Calculated properties

Compound	Space group	System	Theory	Remark	Result
trigonal CSi	P3m1	substitutional Al impurity at the Si site, Wyckoff site 1b, x = 1/3, y = 2/3, z = 0.2	r²SCAN with HSE06 band edges	further charges may be stable	no. of unpaired electrons for defect charge 0 1; no. of unpaired electrons for defect charge -1 0.00
cubic O<sub>3</sub>SrTi	Pm-3m	substitutional Cu impurity at the Sr site	DD-RSH-CAM	The perfect crystal gains by a distortion that a defect or a carrier set off in another calculation, so it is probably unstable at 0 K, and these numbers are for the undistorted form	E(+/0) - E<sub>VBM</sub> 0.60 eV; E<sub>CBM</sub> - E(+/0) 3.66 eV; E(0/−) - E<sub>VBM</sub> 3.62 eV; E<sub>CBM</sub> - E(0/−) 0.64 eV
orthorhombic K<sub>2</sub>MnNaO<sub>4</sub>	Fddd	(001) face, terminated by K over Na	r²SCAN+U	-	mean in-plane tensile surface stress 0.0 N/m
rhombohedral NaO<sub>12</sub>P<sub>3</sub>Sn<sub>2</sub>	R-3c	H in an interstitial position, growth conditions giving the lowest defect formation energy	r²SCAN with HSE06 band edges	-	defect formation enthalpy with the Fermi energy at midgap 0.95 eV
tetragonal CrO<sub>6</sub>TaTi	P4<sub>2</sub>nm	(110) face, terminated by 3 O over Cr<sub>2</sub>Ti<sub>2</sub>Ta<sub>2</sub>O<sub>6</sub>, from the bulk band edges	HSE	-	electron affinity (EA) 4.7 eV
Au2(Se2O5)(SeO3)2	C2/c	interstitial Li	HSE	further charges may be stable	E(+/0) - E<sub>VBM</sub> 2.10 eV; E<sub>CBM</sub> - E(+/0) 0.88 eV
monoclinic InSeTe<sub>2</sub>	P2<sub>1</sub>/m	-	r²SCAN+rVV10	-	exfoliation energy per unit area 25.6 meV/Å^2; energy per atom required to isolate a layer from the bulk 60 meV/atom; monolayer density of states at the Fermi level 0.18 per eV per atom; monolayer WF 4.79 eV; out-of-plane distance between a layer's outermost nuclei 9.09 Å
tetragonal GeSc<sub>2</sub>SiTi<sub>2</sub>	P4mm	neutral vacant Ge site, germanium chemical potential at its upper limit	r²SCAN	-	defect formation energy (no ionic relaxation) 3.80 eV; change in total magnetic moment 0.6 μ_B